Calculated properties

According to r2SCAN, Si: silicon with 3 B added and 4 Si removed, in charge state −2, structure 44e415 has an energy from the start of -2.83 eV. According to r2SCAN, HfO2: polar orthorhombic HfO2 with 1 La, 1 O, 1 Y and 2 H added, and 2 Hf removed, in charge state −2, structure ff9621 has an energy from the start of -0.79 eV. At the PBEsol level, SiC: 4H-SiC with 1 B, 2 C and 1 O added, and 1 Si removed, in charge state −1, structure 9df885 shows an energy from the start of -0.42 eV. At the PBEsol level, GaN: the GaN(10−10) surface with 1 Ga and 4 H added, structure 77c06a shows an energy from the start of -0.91 eV. According to PBEsol, SiO2: α-quartz with 3 Ge and 1 O added, and 3 Si removed, in charge state −2, structure 941749 has an energy from the start of -1.18 eV. At the r2SCAN level, MoSe2: monolayer MoSe2 with 1 F, 1 Mo and 1 O added, and 1 Se removed, structure ce14ea shows an energy from the start of -6.31 eV. At the r2SCAN level, MoS2: monolayer MoS2 with 2 C and 2 H added, and 2 S removed, structure c31b6c shows an energy from the start of -0.32 eV. At the PBEsol level, Cu: the Cu(100) surface with 1 Cu, 1 O and 1 H added, structure 0b3895 shows an energy from the start of -1.05 eV. According to PBEsol, Al2O3: α-Al2O3 with 2 C, 1 O and 1 Si added, and 3 Al removed, in charge state +1, structure 62b2c9 has an energy from the start of -8.53 eV. According to PBEsol, TiN: the TiN(001) surface with 1 N and 4 O added, structure 9c9872 has an energy from the start of -4.32 eV. At the PBEsol level, Ge: the Ge(001) surface with 1 O, 2 P and 2 H added, structure 54a15d shows an energy from the start of -0.25 eV.